DFT results

Calculations on Rb2TaNbO6 in I4mm with SCAN (remark: doubtful: it includes the strain energy of another functional's geometry) yield a formation energy referenced to the P4mm phases of RbNbO3 and RbTaO3 of 0.595 meV/atom.